First-principles data

At the r2SCAN meta-GGA level, interstitial oxygen near the interface between amorphous Al₂O₃ and the underlying amorphous InGaZn₄O₇ (in the amorphous InGaZn₄O₇ layer, 0.6 Å away from interface 2, 0 state bound to 1 In + 1 O + 1 Zn, -2 state to 1 Al + 2 In + 1 Zn) (remark: one site in one model; a metastable level in HSE06; the glass itself may hold the carrier; not converged with the cell's size; the same calculation in HSE06 missed its lab check) shows a defect level (0/-1) above E_V of a-InGaZn₄O₇ of 0.71 eV and a defect level (-1/-2) above E_V of a-InGaZn₄O₇ of 0.60 eV.
According to r2SCAN meta-GGA, an O vacancy with added H and F near the a-HfO₂/a-InGaZn₄O₇ interface (a-InGaZn₄O₇ side of interface 1, d = 0.6 Å) (remark: one site in one model; one charge is only metastable; the same calculation in HSE06 missed its lab check) has a defect level (+2/+1) above E_V of a-InGaZn₄O₇ of 4.46 eV.